| compound | space group | method | result |
|---|---|---|---|
| Nb9Co2S6 | P-62m, No. 189 | r2SCAN | minimum niobium–sulfur bond distance d_min 2.41 Å; minimum cobalt–niobium bond distance d_min 2.51 Å |
| Pd7Y3Ge4 | C2/m, No. 12 | r2SCAN | minimum palladium–germanium bond distance d_min 2.51 Å; minimum yttrium–germanium bond distance d_min 2.99 Å |
| InNiCoZr | F-43m, No. 216 | r2SCAN | minimum cobalt–indium bond distance d_min 2.73 Å; minimum zirconium–cobalt bond distance d_min 2.73 Å; minimum zirconium–nickel bond distance d_min 2.73 Å |
| La2Zn5Si3 | P-4m2 | r2SCAN | minimum zinc–silicon bond distance d_min 2.44 Å; first-neighbor distance r(Si–Si) 2.50 Å; first-neighbor distance r(Zn–Zn) 2.53 Å; minimum lanthanum–zinc bond distance d_min 3.27 Å |
| C8H8Cl2N2 | P21/c | r2SCAN+rVV10 | minimum hydrogen–nitrogen bond distance d_min 1.04 Å; minimum carbon–hydrogen bond distance d_min 1.08 Å; minimum carbon–nitrogen bond distance d_min 1.33 Å; minimum carbon–chlorine bond distance d_min 1.81 Å; minimum hydrogen–chlorine bond distance d_min 2.00 Å |
| Cs2AcU3O12 | R-3m | r2SCAN | minimum uranium–oxygen bond distance d_min 1.93 Å; minimum actinium–oxygen bond distance d_min 2.58 Å; minimum cesium–oxygen bond distance d_min 3.12 Å |
| CuRuY2 | P4/mmm, No. 123 | r2SCAN | minimum yttrium–ruthenium bond distance d_min 2.93 Å; minimum yttrium–copper bond distance d_min 3.02 Å |
| Ca4SiSb | P4/mmm | r2SCAN | minimum calcium–silicon bond distance d_min 3.07 Å; minimum calcium–antimony bond distance d_min 3.22 Å |
| BaLa5In6 | P2/m | r2SCAN | first-neighbor distance r(In–In) 3.22 Å; minimum lanthanum–indium bond distance d_min 3.36 Å; minimum barium–indium bond distance d_min 3.56 Å |
| InYSe2 | R-3m, No. 166 | r2SCAN+rVV10 | minimum yttrium–selenium bond distance d_min 2.87 Å; minimum indium–selenium bond distance d_min 3.25 Å |
| Ga5Cu3La2 | P-4m2, No. 115 | r2SCAN | minimum copper–gallium bond distance d_min 2.39 Å; first-neighbor distance r(Cu–Cu) 2.44 Å; first-neighbor distance r(Ga–Ga) 2.64 Å; minimum lanthanum–copper bond distance d_min 3.22 Å |
| Ti2CrTl2S6 | P-1, No. 2 | r2SCAN | minimum chromium–sulfur bond distance d_min 2.42 Å; minimum titanium–sulfur bond distance d_min 2.42 Å; minimum thallium–sulfur bond distance d_min 3.13 Å |
| Pb2Cd2EuCa | P3m1, No. 156 | r2SCAN | minimum cadmium–lead bond distance d_min 2.97 Å; minimum calcium–cadmium bond distance d_min 3.26 Å; minimum europium–cadmium bond distance d_min 3.30 Å |
| AlIrCoHf | F-43m, No. 216 | r2SCAN | minimum cobalt–aluminum bond distance d_min 2.68 Å; minimum hafnium–cobalt bond distance d_min 2.68 Å; minimum hafnium–iridium bond distance d_min 2.68 Å |
| Co3Rh | P63/mmc | r2SCAN | first-neighbor distance r(Co–Co) 2.48 Å; minimum cobalt–rhodium bond distance d_min 2.55 Å |
| RhAg8 | I4/mmm | r2SCAN | first-neighbor distance r(Ag–Ag) 2.82 Å; minimum rhodium–silver bond distance d_min 2.84 Å |
| YScRhIr | F-43m | r2SCAN | minimum scandium–rhodium bond distance d_min 2.87 Å; minimum yttrium–iridium bond distance d_min 2.87 Å; minimum yttrium–rhodium bond distance d_min 2.87 Å |
| IrFeAs4 | P2/m, No. 10 | r2SCAN | minimum iron–arsenic bond distance d_min 2.33 Å; minimum iridium–arsenic bond distance d_min 2.48 Å |
| MnCaK2Br6 | R-3, No. 148 | r2SCAN+U+rVV10 | minimum manganese–bromine bond distance d_min 2.68 Å; minimum calcium–bromine bond distance d_min 2.86 Å; minimum potassium–bromine bond distance d_min 3.24 Å |
| InFe4Ti5 | P4/mmm, No. 123 | r2SCAN | minimum titanium–iron bond distance d_min 2.55 Å; minimum titanium–indium bond distance d_min 3.02 Å |
| IrHfSc2 | Cmcm, No. 63 | r2SCAN | minimum hafnium–iridium bond distance d_min 2.65 Å; minimum scandium–iridium bond distance d_min 2.72 Å |
| Hg3K2Br8 | C2/m, No. 12 | r2SCAN+rVV10 | minimum mercury–bromine bond distance d_min 2.47 Å; minimum potassium–bromine bond distance d_min 3.24 Å |
| SnAlZnSc | Pmmm, No. 47 | r2SCAN | minimum scandium–aluminum bond distance d_min 2.97 Å; minimum zinc–tin bond distance d_min 2.97 Å |
| Pd2Sr | P6_3/mmc, No. 194 | r2SCAN | first-neighbor distance r(Pd–Pd) 2.76 Å; minimum strontium–palladium bond distance d_min 3.24 Å |
| MgCs3Br6 | Cmc2_1, No. 36 | r2SCAN+rVV10 | minimum magnesium–bromine bond distance d_min 2.50 Å; first-neighbor distance r(Br–Br) 2.93 Å; minimum cesium–bromine bond distance d_min 3.41 Å |
| GdNa3Br3Cl3 | R3, No. 146 | r2SCAN+rVV10 | minimum gadolinium–chlorine bond distance d_min 2.67 Å; minimum sodium–chlorine bond distance d_min 2.80 Å; minimum gadolinium–bromine bond distance d_min 2.84 Å |
| SnRu5Sc6 | Immm, No. 71 | r2SCAN | minimum scandium–ruthenium bond distance d_min 2.73 Å; minimum scandium–tin bond distance d_min 2.92 Å |
| ZnCuCa | Imm2, No. 44 | r2SCAN | minimum copper–zinc bond distance d_min 2.54 Å; minimum calcium–copper bond distance d_min 3.01 Å; minimum calcium–zinc bond distance d_min 3.03 Å |
| Zr2As2TeS | Imm2, No. 44 | r2SCAN | first-neighbor distance r(As–As) 2.54 Å; minimum zirconium–sulfur bond distance d_min 2.71 Å; minimum zirconium–arsenic bond distance d_min 2.83 Å; minimum zirconium–tellurium bond distance d_min 2.84 Å |
| La3Pt2Si4 | C2/m | r2SCAN | minimum platinum–silicon bond distance d_min 2.40 Å; minimum lanthanum–silicon bond distance d_min 3.22 Å |
| CaPb3Cl4F4 | P4mm | r2SCAN | minimum calcium–fluorine bond distance d_min 2.38 Å; minimum lead–fluorine bond distance d_min 2.52 Å; minimum calcium–chlorine bond distance d_min 3.06 Å; minimum lead–chlorine bond distance d_min 3.06 Å |
| AuRb2F6 | C2/m, No. 12 | r2SCAN | minimum gold–fluorine bond distance d_min 1.94 Å; minimum rubidium–fluorine bond distance d_min 2.87 Å |